compound & symmetry & method & workfunction [eV] \\
\hline
cubic AgIrLu2(331) surface & Fm-3m, no. 225 & r2SCAN+rVV10 & 3.6 \\